DFT results

1. NbTa4PtAl2 (Pm, no. 6), on the lattice of NbMo4PtAl2: r2SCAN meta-GGA electronic density of states near the Fermi level (within about 0.2 eV) 0.458 states/eV per atom
2. tetragonal rutile VO2: PBEsol+SOC electronic density of states near the Fermi level (within about 0.2 eV) 0.512 states/eV per atom, largest local spin magnetic moment μ_spin 1.031 μ_B, largest magnitude of the atomic orbital moment μL 0.023 μ_B
3. CaIrO3 (P6_322, no. 182), +1% biaxial strain in the (0001) plane: DFT-LDA electronic density of states near the Fermi level (within about 0.2 eV) 0.550 states/eV per atom
4. Ag2In5 (C2/m, no. 12): DFT-LDA electronic density of states near the Fermi level (within about 0.2 eV) 0.409 states/eV per atom